DFT results

r²SCAN gives the lanthanum niobium oxide La$_3$NbO$_7$ in Pnma, #62 a per-atom electron population of the occupied O(2p) states of 4.8 and a mean energy of the filled oxygen 2p states measured from the valence band edge of -1.66 eV.
r²SCAN predicts that IrPS in P2$_1$/c, #14 has a per-atom electron population of the occupied Ir(5d) states of 7.9, a mean energy of the filled iridium 5d states measured from the valence band edge of -3.26 eV, a per-atom electron population of the occupied P(3p) states of 3.3, a mean energy of the filled phosphorus 3p states measured from the valence band edge of -4.55 eV, a per-atom electron population of the occupied S(3p) states of 4.4 and a mean energy of the filled sulfur 3p states measured from the valence band edge of -4.81 eV.
r²SCAN predicts that ZrFe5Ga7 in Imm2 has a per-atom electron population of the occupied Ga(4p) states of 2.3 and a barycentre of the filled part of the Ga 4p band referenced to the Fermi energy of -4.05 eV.
r2SCAN+rVV10 predicts that the lead oxide PbO in Aem2, #39 has a per-atom electron population of the occupied Pb(6s) states of 1.7, a mean energy of the filled lead 6s states measured from the valence band edge of -6.01 eV, a per-atom electron population of the occupied Pb(6p) states of 1.2, a mean energy of the filled lead 6p states measured from the valence band edge of -2.66 eV, a per-atom electron population of the occupied O(2p) states of 4.9 and a mean energy of the filled oxygen 2p states measured from the valence band edge of -2.29 eV.
r2SCAN+rVV10 gives C$_{14}$H$_{12}$N$_2$O$_4$ in P$\bar{1}$, #2 a per-atom electron population of the occupied N(2p) states of 3.6 and a mean energy of the filled nitrogen 2p states measured from the valence band edge of -2.92 eV.
r²SCAN gives Ba3Pd4Ge2 in C2/m a per-atom electron population of the occupied Ge(4p) states of 3.3 and a barycentre of the filled part of the Ge 4p band referenced to the Fermi energy of -2.56 eV.
r²SCAN predicts that intermetallic ScRhGa$_2$ in Cmcm, #63 has a per-atom electron population of the occupied Sc(3d) states of 1.7, a barycentre of the filled part of the Sc 3d band referenced to the Fermi energy of -2.05 eV, a per-atom electron population of the occupied Rh(4d) states of 8.4, a barycentre of the filled part of the Rh 4d band referenced to the Fermi energy of -2.67 eV, a per-atom electron population of the occupied Ga(4s) states of 1.1 and a barycentre of the filled part of the Ga 4s band referenced to the Fermi energy of -6.91 eV.
r²SCAN gives intermetallic AuInGa$_4$ in C2/m, #12 a per-atom electron population of the occupied Au(5d) states of 9.5, a barycentre of the filled part of the Au 5d band referenced to the Fermi energy of -5.45 eV, a per-atom electron population of the occupied In(5s) states of 1.3, a barycentre of the filled part of the In 5s band referenced to the Fermi energy of -4.62 eV, a per-atom electron population of the occupied In(5p) states of 1.6 and a barycentre of the filled part of the In 5p band referenced to the Fermi energy of -4.25 eV.
r²SCAN predicts that the yttrium scandium oxide Y$_2$Sc$_2$O in P4/mmm, #123 has a per-atom electron population of the occupied Y(4d) states of 2.2, a barycentre of the filled part of the Y 4d band referenced to the Fermi energy of -1.09 eV, a per-atom electron population of the occupied Sc(3d) states of 1.6, a barycentre of the filled part of the Sc 3d band referenced to the Fermi energy of -1.00 eV, a per-atom electron population of the occupied O(2p) states of 4.9 and a barycentre of the filled part of the O 2p band referenced to the Fermi energy of -5.77 eV.
r2SCAN+U gives the cesium copper hafnium fluoride Cs$_2$Cu$_3$HfF$_{12}$ in R$\bar{3}$m, #166 a per-atom electron population of the occupied Cs(5p) states of 6.0, a mean energy of the filled cesium 5p states measured from the valence band edge of -5.73 eV, a per-atom electron population of the occupied Cu(3d) states of 9.1, a mean energy of the filled copper 3d states measured from the valence band edge of -2.38 eV, a per-atom electron population of the occupied Hf(5d) states of 1.5 and a mean energy of the filled hafnium 5d states measured from the valence band edge of -3.89 eV.
r2SCAN+rVV10 gives intermetallic Ba$_2$IrGa in R3m, #160 a per-atom electron population of the occupied Ga(4p) states of 2.5 and a barycentre of the filled part of the Ga 4p band referenced to the Fermi energy of -2.66 eV.
r²SCAN gives intermetallic Th$_2$Ga in I4/mcm, #140 a per-atom electron population of the occupied Ga(4p) states of 2.0 and a barycentre of the filled part of the Ga 4p band referenced to the Fermi energy of -1.77 eV.
r²SCAN predicts that the silver chromium zirconium sulfide AgCrZrS$_4$ in Cm, #8 has a per-atom electron population of the occupied Ag(4d) states of 9.8, a mean energy of the filled silver 4d states measured from the valence band edge of -3.36 eV, a per-atom electron population of the occupied Cr(3d) states of 4.7, a mean energy of the filled chromium 3d states measured from the valence band edge of -2.30 eV, a per-atom electron population of the occupied Zr(4d) states of 2.6 and a per-atom electron population of the occupied S(3p) states of 4.7.
r²SCAN gives intermetallic Au$_4$In$_3$Sn$_3$ in P3m1, #156 a per-atom electron population of the occupied Au(5d) states of 9.6, a barycentre of the filled part of the Au 5d band referenced to the Fermi energy of -5.27 eV, a per-atom electron population of the occupied In(5s) states of 1.3, a barycentre of the filled part of the In 5s band referenced to the Fermi energy of -5.55 eV, a per-atom electron population of the occupied In(5p) states of 2.0 and a barycentre of the filled part of the In 5p band referenced to the Fermi energy of -3.87 eV.
r²SCAN gives La$_2$OS$_2$ in Cmc2$_1$, #36 a per-atom electron population of the occupied S(3p) states of 4.7 and a mean energy of the filled sulfur 3p states measured from the valence band edge of -1.28 eV.
r²SCAN gives intermetallic Y$_3$IrAg$_2$ in Cmmm, #65 a per-atom electron population of the occupied Y(4d) states of 2.1, a barycentre of the filled part of the Y 4d band referenced to the Fermi energy of -2.27 eV, a per-atom electron population of the occupied Ir(5d) states of 8.1, a barycentre of the filled part of the Ir 5d band referenced to the Fermi energy of -2.59 eV, a per-atom electron population of the occupied Ag(4d) states of 9.7 and a barycentre of the filled part of the Ag 4d band referenced to the Fermi energy of -5.30 eV.
r2SCAN+rVV10 gives the mercury oxide HgO$_2$ in C2/m, #12 a per-atom electron population of the occupied Hg(5d) states of 9.8, a mean energy of the filled mercury 5d states measured from the valence band edge of -6.50 eV, a per-atom electron population of the occupied O(2p) states of 4.5 and a mean energy of the filled oxygen 2p states measured from the valence band edge of -4.32 eV.
r²SCAN gives intermetallic Ti$_2$Ta$_2$Nb$_5$ in P$\bar{1}$, #2 a per-atom electron population of the occupied Ti(3d) states of 2.8, a barycentre of the filled part of the Ti 3d band referenced to the Fermi energy of -1.18 eV, a per-atom electron population of the occupied Ta(5d) states of 4.0, a barycentre of the filled part of the Ta 5d band referenced to the Fermi energy of -1.73 eV, a per-atom electron population of the occupied Nb(4d) states of 4.4 and a barycentre of the filled part of the Nb 4d band referenced to the Fermi energy of -1.65 eV.
r²SCAN predicts that intermetallic Ca$_3$Ag$_8$Zn in R3m, #160 has a per-atom electron population of the occupied Ag(4d) states of 9.9, a barycentre of the filled part of the Ag 4d band referenced to the Fermi energy of -5.06 eV, a per-atom electron population of the occupied Zn(3d) states of 10 and a barycentre of the filled part of the Zn 3d band referenced to the Fermi energy of -7.32 eV.
r²SCAN gives intermetallic HfZrPt$_6$ in P4/mmm, #123 a per-atom electron population of the occupied Hf(5d) states of 2.9, a barycentre of the filled part of the Hf 5d band referenced to the Fermi energy of -4.80 eV, a per-atom electron population of the occupied Zr(4d) states of 2.9, a barycentre of the filled part of the Zr 4d band referenced to the Fermi energy of -4.67 eV, a per-atom electron population of the occupied Pt(5d) states of 8.9 and a barycentre of the filled part of the Pt 5d band referenced to the Fermi energy of -4.49 eV.
r²SCAN gives intermetallic Y$_3$AuIn$_3$ in C2/m, #12 a per-atom electron population of the occupied In(5p) states of 2.5 and a barycentre of the filled part of the In 5p band referenced to the Fermi energy of -2.10 eV.
r²SCAN predicts that intermetallic NbMo$_5$ in Cmmm, #65 has a per-atom electron population of the occupied Nb(4d) states of 4.1, a barycentre of the filled part of the Nb 4d band referenced to the Fermi energy of -2.61 eV, a per-atom electron population of the occupied Mo(4d) states of 5.2 and a barycentre of the filled part of the Mo 4d band referenced to the Fermi energy of -2.73 eV.
r²SCAN predicts that Ra4LaIr3O12 in C2/m has a per-atom electron population of the occupied O(2p) states of 5.0 and a mean energy of the filled oxygen 2p states measured from the valence band edge of -3.66 eV.
r2SCAN+U predicts that LaTi(PO4)2 in C2 has a per-atom electron population of the occupied La(5d) states of 1.0, a mean energy of the filled lanthanum 5d states measured from the valence band edge of -5.48 eV, a per-atom electron population of the occupied La(4f) states of 0.2, a mean energy of the filled lanthanum 4f states measured from the valence band edge of -4.29 eV, a per-atom electron population of the occupied Ti(3d) states of 2.1 and a mean energy of the filled titanium 3d states measured from the valence band edge of -3.07 eV.
r2SCAN+rVV10 gives K4Au2BiAs in Amm2 a per-atom electron population of the occupied K(3p) states of 6.0, a mean energy of the filled potassium 3p states measured from the valence band edge of -14.77 eV, a per-atom electron population of the occupied Au(5d) states of 9.8, a mean energy of the filled gold 5d states measured from the valence band edge of -3.72 eV, a per-atom electron population of the occupied Bi(6s) states of 1.8 and a mean energy of the filled bismuth 6s states measured from the valence band edge of -10.18 eV.
r²SCAN predicts that Ir$_3$Te$_2$Se$_4$ in C2/m, #12 has a per-atom electron population of the occupied Ir(5d) states of 7.8, a barycentre of the filled part of the Ir 5d band referenced to the Fermi energy of -3.22 eV, a per-atom electron population of the occupied Te(5s) states of 1.8, a barycentre of the filled part of the Te 5s band referenced to the Fermi energy of -12.68 eV, a per-atom electron population of the occupied Te(5p) states of 3.9 and a barycentre of the filled part of the Te 5p band referenced to the Fermi energy of -4.68 eV.
r²SCAN predicts that NaScSiS$_4$ in P2$_1$/m, #11 has a per-atom electron population of the occupied Sc(3d) states of 1.5, a per-atom electron population of the occupied Si(3p) states of 2.2, a per-atom electron population of the occupied S(3p) states of 4.8 and a mean energy of the filled sulfur 3p states measured from the valence band edge of -2.34 eV.
r2SCAN+U predicts that AgMn4O8 in C2/m has a per-atom electron population of the occupied Ag(4d) states of 9.8, a barycentre of the filled part of the Ag 4d band referenced to the Fermi energy of -2.46 eV, a per-atom electron population of the occupied Mn(3d) states of 4.8, a barycentre of the filled part of the Mn 3d band referenced to the Fermi energy of -5.13 eV, a per-atom electron population of the occupied O(2p) states of 4.9 and a barycentre of the filled part of the O 2p band referenced to the Fermi energy of -4.51 eV.
r²SCAN gives the uranium rhenium boride UReB$_4$ in Pbam, #55 a per-atom electron population of the occupied U(6d) states of 2.7, a barycentre of the filled part of the U 6d band referenced to the Fermi energy of -4.68 eV, a per-atom electron population of the occupied U(5f) states of 2.8, a barycentre of the filled part of the U 5f band referenced to the Fermi energy of -1.22 eV, a per-atom electron population of the occupied Re(5d) states of 5.6 and a barycentre of the filled part of the Re 5d band referenced to the Fermi energy of -3.56 eV.
r²SCAN predicts that BaAl2Si2 in P-3m1 has a per-atom electron population of the occupied Ba(5p) states of 5.9, a barycentre of the filled part of the Ba 5p band referenced to the Fermi energy of -13.70 eV, a per-atom electron population of the occupied Al(3p) states of 2.0, a barycentre of the filled part of the Al 3p band referenced to the Fermi energy of -4.16 eV, a per-atom electron population of the occupied Si(3p) states of 3.5 and a barycentre of the filled part of the Si 3p band referenced to the Fermi energy of -2.46 eV.
r²SCAN predicts that intermetallic PdGaSn in F$\bar{4}$3m, #216 has a per-atom electron population of the occupied Pd(4d) states of 9.3, a barycentre of the filled part of the Pd 4d band referenced to the Fermi energy of -3.91 eV, a per-atom electron population of the occupied Ga(4s) states of 1.2, a barycentre of the filled part of the Ga 4s band referenced to the Fermi energy of -6.29 eV, a per-atom electron population of the occupied Ga(4p) states of 2.0 and a barycentre of the filled part of the Ga 4p band referenced to the Fermi energy of -3.68 eV.
r²SCAN gives the titanium nickel palladium germanide Ti$_2$NiPdGe$_2$ in Pm, #6 a per-atom electron population of the occupied Ti(3d) states of 2.8, a mean energy of the filled titanium 3d states measured from the valence band edge of -1.92 eV, a per-atom electron population of the occupied Ni(3d) states of 8.8, a mean energy of the filled nickel 3d states measured from the valence band edge of -2.64 eV, a per-atom electron population of the occupied Pd(4d) states of 9.1 and a mean energy of the filled palladium 4d states measured from the valence band edge of -4.32 eV.